Simulation summary

Within PBEsol on r2SCAN+rVV10 geometries, a self-supporting (101)-cut sheet of tetragonal anatase (I41/amd) TiO<sub>2</sub> made up of 4 layers of cations (2×1 cell, with 4 HF taken up on each face per 39 Å² cell) (remark: not checked against measurements; these methods wrongly put other TiO2 phases below rutile) is found to have a 0 K formation energy E<sub>f</sub> relative to bulk rutile (P42/mnm) and HF(g) of -401.0 meV per cation and an energy of the parent bulk crystal relative to bulk rutile (P42/mnm) of -63.4 meV per cation.